DFT results

Task: estimate the SevenNet-l3i5 (machine-learned potential) result for AlGa2ScO6 [R3].
Answer: lowest zone-center optical phonon frequency (negative if imaginary) 159.9 cm-1

Q: What does r2SCAN give for Ba2H3NSe6 [P-62m]?
A: The lowest zone-center optical phonon frequency (negative if imaginary) is -43.60 cm-1.

Q: What does PBEsol give for HfB2 [P6/mmm] (on the lattice of AlB2)?
A: The lowest zone-center optical phonon frequency (negative if imaginary) is 546.2 cm-1.

Q: What does PET-OMat-S (machine-learned potential) give for Sr2NiOsO6 [P4/mmm]?
A: The lowest zone-center optical phonon frequency (negative if imaginary) is -117.9 cm-1.

Q: What does PBEsol give for Au3RbSe2 [P-3m1] (+3.6% biaxial strain in the (0001) plane, other dimensions held)?
A: The lowest zone-center optical phonon frequency (negative if imaginary) is 26.29 cm-1, the mean clamped-ion dielectric constant is 6.308 and the direction-averaged n(0) is 2.512.

Q: What does optB88-vdW give for 1T-TaSe2 [P-3m1] (+2% biaxial strain in the (0001) plane, other dimensions held)?
A: The lowest zone-center optical phonon frequency (negative if imaginary) is 120.9 cm-1.

Task: estimate the PBEsol result for ordered CuI0.25Cl0.75 [P-43m].
Answer: lowest zone-center optical phonon frequency (negative if imaginary) 36.11 cm-1

Task: estimate the PET-MAD-S 1.6 (machine-learned potential) result for Pb3Ge2Sn [P3m1].
Answer: lowest zone-center optical phonon frequency (negative if imaginary) 23.33 cm-1

Task: estimate the SevenNet-0 (machine-learned potential) result for Zr4CP4 [I4/mmm] (-0.75% biaxial strain in the (001) plane).
Answer: lowest zone-center optical phonon frequency (negative if imaginary) 32.12 cm-1

Q: What does PBEsol give for Ga2AlIn3N6 [P31m]?
A: The lowest zone-center optical phonon frequency (negative if imaginary) is 112.0 cm-1.

Task: estimate the MACE-MPA-0 (machine-learned potential) result for ZrHf4C2N3 [Imm2].
Answer: lowest zone-center optical phonon frequency (negative if imaginary) 96.58 cm-1

Q: What does MACE-MPA-0 (machine-learned potential) give for ScYAl2O6 [I-42m]?
A: The lowest zone-center optical phonon frequency (negative if imaginary) is -249.2 cm-1.

Task: estimate the PBE result for NbGaC2 [P63mc] (on the lattice of GaVC2).
Answer: lowest zone-center optical phonon frequency (negative if imaginary) 86.38 cm-1

Q: What does PBE+D3(BJ) give for SeS2 [C2] (+2% biaxial strain in the (010) plane)?
A: The lowest zone-center optical phonon frequency (negative if imaginary) is 81.23 cm-1 and the mean clamped-ion dielectric constant is 9.006.

Task: estimate the GFN1-xTB (tight binding) result for Ga5P3As2 [R3m].
Answer: lowest zone-center optical phonon frequency (negative if imaginary) 42.21 cm-1

Q: What does PBEsol give for TiMoC2 [P-6m2]?
A: The lowest zone-center optical phonon frequency (negative if imaginary) is 287.5 cm-1.

Q: What does rev-vdW-DF2 give for ordered Sn0.5Ge0.5O [P4/nmm] (+1.5% biaxial strain in the (001) plane)?
A: The lowest zone-center optical phonon frequency (negative if imaginary) is -73.73 cm-1.

Q: What does LDA give for Cd2STe [P3m1] (+3% biaxial strain in the (0001) plane)?
A: The lowest zone-center optical phonon frequency (negative if imaginary) is 32.20 cm-1.

Task: estimate the PET-MAD-S 1.6 (machine-learned potential) result for PbBeAs2 [R3m].
Answer: lowest zone-center optical phonon frequency (negative if imaginary) 49.28 cm-1

Q: What does MACE-MPA-0 (machine-learned potential) give for BaPbZr2O6 [I4mm]?
A: The lowest zone-center optical phonon frequency (negative if imaginary) is -38.52 cm-1.

Task: estimate the PBE result for wurtzite aluminum nitride (+3.6% uniaxial strain along [11-20]).
Answer: lowest zone-center optical phonon frequency (negative if imaginary) 236.5 cm-1, mean clamped-ion dielectric constant 4.592 and direction-averaged n(0) 2.143
In the lab, unstrained AlN (P63mc) shows an electronic permittivity of 4.6 and a refractive index of 2.1 (infrared).

Task: estimate the PBEsol result for Si5C3 [P-43m] (+3% biaxial strain in the (001) plane).
Answer: lowest zone-center optical phonon frequency (negative if imaginary) 241.4 cm-1

Q: What does PBEsol give for zirconia [Fm-3m] (on the lattice of CeO2)?
A: The lowest zone-center optical phonon frequency (negative if imaginary) is -139.0 cm-1.

Q: What does MACE-MPA-0 (machine-learned potential) give for PbSi9 [I-4m2]?
A: The lowest zone-center optical phonon frequency (negative if imaginary) is 55.65 cm-1.

Task: estimate the MACE-MPA-0 (machine-learned potential) result for ReO3-type tungsten trioxide (+1% uniaxial strain along [001]).
Answer: lowest zone-center optical phonon frequency (negative if imaginary) -174.9 cm-1

Task: estimate the LDA result for MoSnLi2O6 [R-3] (-1.5% biaxial strain in the (0001) plane).
Answer: lowest zone-center optical phonon frequency (negative if imaginary) 175.8 cm-1

Q: What does MACE-MPA-0 (machine-learned potential) give for CeOTe [F-43m]?
A: The lowest zone-center optical phonon frequency (negative if imaginary) is -136.9 cm-1.

Task: estimate the MACE-MPA-0 (machine-learned potential) result for FeCo7 [Pmm2].
Answer: lowest zone-center optical phonon frequency (negative if imaginary) 79.39 cm-1

Q: What does MACE-MPA-0 (machine-learned potential) give for ordered Cd0.2Mg0.8S [R3m]?
A: The lowest zone-center optical phonon frequency (negative if imaginary) is 37.17 cm-1.

Task: estimate the SevenNet-l3i5 (machine-learned potential) result for ordered Ga0.5Al0.5P [P-4m2].
Answer: lowest zone-center optical phonon frequency (negative if imaginary) 123.0 cm-1

Task: estimate the PBE result for fluorite hafnium oxide.
Answer: lowest zone-center optical phonon frequency (negative if imaginary) 225.5 cm-1

Q: What does CHGNet 0.3.0 (machine-learned potential) give for InC [P63/mmc]?
A: The lowest zone-center optical phonon frequency (negative if imaginary) is -113.0 cm-1.